Calculated properties

Calculations on cleavage through a sheet of Te on Cu sites in the (111) plane of Cu (space group Fm-3m) (4.52 Te per nm² or 1 per 4 primitive cells of the plane, neutral cell, cut between atomic planes 2.06 Å apart) with PBEsol on rescaled r²SCAN geometries (remark: the same calculation in r2SCAN missed its lab check) yield a change in the relaxed work of separation per Te atom (its segregation energy from the crystal to the new surface, negative if it embrittles) of -2.59 eV and a relative change in the relaxed work of separation (from the pure crystal's) of -57.4 %.